Simulation summary

Nb2MoZn in P4/mmm, tetragonal, (110) surface, 4.6 Å film by DFT-HSE06 (remark: doubtful: it includes the strain energy of another functional's geometry) -> surface energy 2.3 J/m²
Ti2FePt in P4/mmm, Ta substituting for Ti, 1 in 16 by SCAN+rVV10 -> density of states within about 0.4 eV of the Fermi level 0.758 states/eV per atom
TaNbSnTe6 in Cm, monoclinic by BEEF-vdW -> formation energy -0.3 eV per atom
orthorhombic ZnSiN2, vanadium-on-Si substitution, 1 in 8 by r2SCAN+rVV10 -> net spin moment of the cell 1 μB, largest spin moment on one atom 0.814 μB